Computed values

Rh(hfac)* → Rh* + hfac* over Rh(100), hfac being hexafluoroacetylacetonate, hfac: hexafluoroacetylacetonate by harmonic transition-state theory on optB88-vdW//rev-vdW-DF2 (remark: the same calculation in rev-vdW-DF2 missed its lab check on barriers) -> log10(k_rev/s⁻¹) at 300 °C, per site at unit coverages 8.8
CH3C(CH2)CH3* → CH3C(CH2)CH2* + H* on η2-CuAl(001) (Al/Cu-terminated, axis convention b < c < a) by RPBE//rev-vdW-DF2 -> ETS − EIS, with the adsorbed reactant as initial state 1.13 eV, Ea,app (from the gas-phase reactant) 0.91 eV
adsorbate-free β-Si3N4(10-10), C atom (in CH3; bonded to 3 H, and to Si of the surface; one of 2 alike) of reacted GaMe3 (split into CH3Ga (on N) and 2 × CH3 (on Si)), surface coverage 0.76 nm⁻² by HSE06 ΔSCF on r²SCAN+rVV10 geometries (remark: its lab check passed, but had no case like this; other products may be lower) -> BE(C 1s) relative to E_vac of the surface prior to adsorption (single-line experimental calibration) 290.27 eV
[Ga(C3H4N2)3(H2O)3]3+ (solvent: water), octahedral, singlet, ligand bound by 3 ring N, protonated at ring N ×3; ligand, in any protonation state: imidazole by ωB97M-V/SMD//B3LYP-D4 with no outer waters -> partial charge on Ga from IAO population analysis 1.25 e, mean intrinsic atomic orbital charge per imidazole ligand 0.35 e, mean q_IAO per H₂O ligand 0.23 e, intrinsic atomic orbital (IAO) charge of the most positive hydrogen 0.446 e